Computed values

[DFT (PBEsol)] α-Nb2C (space group #62): lattice constant a = 10.866 Å, lattice constant b = 3.074 Å, lattice constant c = 4.948 Å
[DFT (PBE)] Ni31Si12 (space group #150): elastic constant C33 = 295 GPa, elastic constant C44 = 59.8 GPa, elastic constant C66 = 68.8 GPa